Simulation summary

1. CdBeSSe [Pmn2₁], +1.6% isotropic strain within the (001) plane: SevenNet-0 (machine-learned potential) E_strained − E_unstrained 3.639 meV/atom, mean in-plane stress σ_∥ (positive = tensile) 1.665 GPa